DFT results

HSE06 on r²SCAN geometries run on silicon-doped GaAs (F-43m) with a dopant concentration of 6.9×10²⁰ atoms/cm³ (3.12% of the arsenic replaced), neutral dopants in a periodic supercell, undoped r2SCAN lattice parameters, without SOC (remark: not checked against measurements) finished: number of mobile holes per impurity atom = 1, computed E_g (undoped host) = 1.304 eV